Calculated properties

half-Heusler TiCoSb (space group F-43m), (111) surface, ending in Sb over Co, from the bulk band edges
functional: r²SCAN
ionization potential: 5.04 eV

CdLu$_2$S$_4$ thiospinel, (110) face, a half layer of Lu termination above S
functional: r²SCAN
filled surface states above valence top: 0.64 eV
tensile surface stress averaged over directions: 0.0 N/m

CuPt-ordered Ga$_{0.5}$Al$_{0.5}$As, As vacancy, position 3a, x/a = 0, y/b = 0, z/c = 0.62
functional: r2SCAN with HSE06 band edges
remark: further charges may be stable
transition level above valence band (-2/-3): 1.56 eV
transition level below conduction band (-2/-3): 0.15 eV

Zn0.375Cd0.625Te (space group P63mc), random alloy
functional: HSE06
theoretical band gap: 1.81 eV

AsCa$_3$Cl$_3$ (space group Pm-3m), Dy substituting for Ca, at the defect's most favorable μ limit
functional: r2SCAN+rVV10 with HSE06 band edges
remark: further charges may be stable
formation energy with Fermi level at valence band top (charge +1): -1.03 eV
formation energy with Fermi level at valence band top (charge -1): 3.91 eV

Ag3NSeO3 (space group R3c), S on N's site, in equilibrium with the phases into which the crystal would decompose
functional: r2SCAN with HSE06 band edges
formation energy with Fermi level in mid gap: 2.19 eV

V0.25Mn0.75O2 (space group P42/mnm), random alloy
functional: HSE06
theoretical band gap: 1.26 eV

silver subfluoride (Ag$_2$F) (space group P-3m1)
functional: r²SCAN
energy of formation: -0.85 eV per atom
measured: formation enthalpy = -211 kJ/mol (298.15 K)

Hg3ZnS4 (space group P-43m), Fe on Zn's site
functional: HSE06
transition level above valence band (+1/0): 0.59 eV
transition level below conduction band (+1/0): 0.45 eV

RbTaOBr4 (space group C2)
functional: r2SCAN+rVV10
exfoliation energy: 13.8 meV/Å²
exfoliation energy: 61 meV/atom
layer ionisation energy: 7.36 eV
layer electron affinity: 4.80 eV

AsGe$_2$Hg$_2$P$_3$ (space group C2), O substituting for As, at the defect's most favorable μ limit
functional: r2SCAN with HSE06 band edges
formation energy with Fermi level in mid gap: 1.59 eV

As$_4$Ga$_2$MgSi (space group I-42m), O substituting for As
functional: r2SCAN with HSE06 band edges
remark: further charges may be stable
transition level above valence band (+1/-1): 1.15 eV
transition level below conduction band (+1/-1): 0.40 eV

2H-aluminum nitride, Cr substituting for Al
functional: r2SCAN with HSE06 band edges
zero phonon line (hole capture at charge 0): 2.90 eV
relaxation energy (hole capture at charge 0): 0.76 eV
mean phonon energy (hole capture at charge 0): 83 meV
lower bound on the Huang Rhys factor (hole capture at charge 0): 9.2
classical barrier to nonradiative capture (hole capture at charge 0): 1.49 eV
emission peak if radiative (hole capture at charge 0): 2.13 eV

MgN$_5$O$_2$P$_3$Sr (space group P2$_1$/c), (10-2) face, PN termination above O, from the bulk band edges
functional: HSE06
electron affinity: 0.64 eV

Al$_{16}$Fe$_3$Pu$_4$ (space group P4/mmm)
functional: r²SCAN
volume: 17.8 Å³ per atom

ThAuSi (space group P-6m2), (0001) surface, ending in Th over AuSi
functional: r²SCAN
work function: 3.51 eV

ordered Ga$_{0.5}$Al$_{1.5}$O$_3$ (space group R-3), Ga-on-Al antisite, Wyckoff 6c, x = 0, y = 0, z = 0.43, in the chemical potential limit that most favors the defect
functional: r2SCAN with HSE06 band edges
formation energy with Fermi level in mid gap: 0.14 eV

CdMg$_2$O$_4$Zn (space group I-42m), Cd-on-Zn antisite, at the defect's most favorable μ limit
functional: r2SCAN with HSE06 band edges
remark: further charges may be stable
formation energy with Fermi level in mid gap: 0.45 eV

Ca$_5$Ga$_6$O$_{14}$ (space group Cmc2$_1$), Ca-on-Ga antisite, 8b (0.24, 0.1, 0.27)
functional: HSE06
remark: further charges may be stable
transition level above valence band (0/-1): 0.97 eV
transition level below conduction band (0/-1): 3.94 eV

CuHoS$_2$ (space group Pnma), (100) face, CuS termination above Ho
functional: r²SCAN
outer atoms move out from slab middle (Cu): -0.93 Å
outer atoms move out from slab middle (S): 0.24 Å

HfZrO4 (space group P21), Hf and Zr on each other's sites, charge: 0
functional: r²SCAN
energy to exchange two nearby atoms: 0.00 eV

CuAs2 (space group P21/c), (001) surface, ending in CuAs over As
functional: r²SCAN
tensile surface stress averaged over directions: 1.0 N/m

m-zirconium dioxide, Si substituting for Zr adjacent to Hf substituting for Zr
functional: HSE06
binding energy (positive if they attract) (Fermi level at the host's own trapped hole's level): -0.04 eV
binding energy (positive if they attract) (Fermi level at mid-gap): -0.01 eV
binding energy (positive if they attract) (between neutral defects): -0.01 eV

Dy$_2$InPd$_2$ (space group P4/mbm), (100) face, a half layer of In termination above Pd
functional: r²SCAN
outer atoms move out from slab middle (In): -0.27 Å